First-principles data

MoSi2-type Au2Al (space group I4/mmm), In substituting for Al, 1 in 9 by PBEsol → energy of substitution 0.94 eV
BaYCuTe3 (space group #63), Br incorporated on the Te sublattice (6-fold site), 1 of 18 replaced by PET-OMAD-S+D3(BJ) (machine-learned potential) → energy of substitution -0.67 eV
tetragonal Mo5Si3, Sb incorporated on the Si sublattice (next to 8 Mo and 2 Si), 1 of 18 replaced by PBEsol → energy of substitution 3.18 eV
Ba3ZrTi2O9 (space group #38), H incorporated on the O sublattice (next to 1 Ti), 1 of 18 replaced by PBEsol → energy of substitution 4.36 eV